DFT results

Compound  Symmetry  System  Functional  Remark  Result  expt.
BiScSTe2  R3m  -  PBE+D3(BJ)  -  average volume per atom 27.5 Å^3/atom  -
LiCuO  I4/mmm  (110) surface, 6.0 Å film  rigid-ion Morse (force field)  -  surface energy σ 0.30 J/m^2  -
niobium monohydride (NbH)  I4/mmm  (001) surface, 5.9 Å film  DFT (PBEsol)  -  calculated band gap 0.00 eV  -
Hf2ZrW3N6  P3  -  rSCAN  -  electronic DOS in a window of about ±0.4 eV centered on the Fermi energy 0.151 states/eV per atom  -
ZrSnS4  P2/m  two-dimensional crystal, 1 layer  r2SCAN+D3(BJ)  -  CBM depth below vacuum 6.25 eV  -
In2CS  R3m  -  DFT (PBE)  -  lattice parameter a 3.849 angstrom; lattice parameter c 20.16 angstrom; theoretical density 5.272 g/cm^3; mean NN distance 2.298 angstrom; shortest interatomic distance d_min 2.177 angstrom  -
MoReS4  Cm  two-dimensional crystal, 2 layers  PBE+D3(BJ)  -  work function 4.39 eV  -
TiNiSi4  R-3m  (11-20) surface, 3.6 Å film  r2SCAN meta-GGA  -  electronic DOS in a window of about ±0.2 eV centered on the Fermi energy 0.419 states/eV per atom  -
mercury(II) selenide (HgSe)  -  (110) thin film, about 9 Å thick  DFT (PBEsol)  -  calculated lowest direct band-gap energy E_dir 0.516 eV  -
WMo3S4Te4  P3m1  Fe substituting for Mo (site 1 of 3), 1 in 9  r2SCAN+rVV10  -  substitutional energy 2.43 eV  -
K2BiSbO6  P4/mmm  -  SevenNet-l3i5 (machine-learned potential)  -  average volume per atom 14.4 Å^3/atom  -
H4CdZnO4  P2/m  sheet, 2 layers  r2SCAN+D3(BJ)  -  separation of the outermost nuclei along the surface normal 8.714 angstrom; mean interlayer spacing ⟨d⟩ 4.577 angstrom  -
Pb6S5Se  C2/m  (100) surface, 6.4 Å film  r2SCAN meta-GGA  doubtful: it includes the strain energy of another functional's geometry  surface energy σ 0.67 J/m^2  -
2H-tantalum disulphide  -  two-dimensional crystal, 3 layers  DFT-LDA  -  electronic DOS in a window of about ±0.2 eV centered on the Fermi energy 0.751 states/eV per atom  -
galena (PbS)  Fm-3m  (001) surface, 12.0 Å film  r2SCAN meta-GGA  -  CBM depth below vacuum 2.90 eV  PbS (Fm-3m): electron affinity 4.6 eV (300 K)
Tl2BiSbSe4  C2/m  -  PET-OMat-S (machine-learned potential)  -  bulk modulus 35 GPa  -